crystal; case; method; remark; E(solute at its most stable site on either fracture surface) − E(solute on a substitutional site in bulk Mo) [eV]
Al at a Σ3(110) twist GB in bcc Mo; area per solute atom of 0.84 nm²; r2SCAN; not checked against measurements; -0.77